Simulation summary

We ran DFT-r2SCAN on a neutral interstitial xenon atom in Ag1 Sc2 Si2 (P4/mbm) (supercell size: 30 atoms, reference: pure elements) and found that its ΔEf is 6.54 eV.
When the neutral magnesium vacancy in Cd1 Mg2 O5 Zn2 (C2) (supercell size: 30 atoms, reference: pure elements) is calculated with DFT-r2SCAN, the ΔEf is 8.88 eV.
When the neutral potassium vacancy in H6 Ir1 K1 Pb1 (P3m1) (supercell size: 72 atoms, reference: pure elements) is calculated with AM05 (remark: doubtful: it includes the strain energy of another functional's geometry), the ΔEf is 2.52 eV.
When neutral antisite manganese on the copper sublattice (next to 8 Al and 6 Cu) in Al4 Cu3 Mn1 (P4/mmm) (supercell size: 32 atoms, reference: pure elements) is calculated with MACE-MPA-0 (machine-learned potential), the ΔEf is -0.51 eV.
When the neutral arsenic vacancy (site 1 of 2) in As1 B3 N2 (P3m1) (supercell size: 48 atoms, reference: pure elements) is calculated with DFT-HSE06 (remark: doubtful: it includes the strain energy of another functional's geometry), the ΔEf is -0.16 eV.
When a neutral interstitial fluorine atom in Bi2 Sb2 Se3 Te3 (C2/m) (supercell size: 30 atoms, reference: pure elements) is calculated with PBEsol+D3(BJ) (remark: doubtful: it includes the strain energy of another functional's geometry), the ΔEf is -2.01 eV.
We ran SevenNet-l3i5 (machine-learned potential) on a neutral Hf vacancy (3-fold site) in Cr2Hf2C3 (R3m) (28-atom cell, from the pure elements) (remark: doubtful: it relaxed to a cell whose proportions differ from the given one's by over 8%) and found that its ΔEf is 3.96 eV.
We ran DFT-PBEsol on the neutral iron vacancy in Al2 Fe1 Mn1 (P4/mmm) (supercell size: 32 atoms, reference: pure elements) (remark: doubtful: the cells may be in different spin or electronic states, so their differences needn't come from the stated change) and found that its ΔEf is 1.00 eV.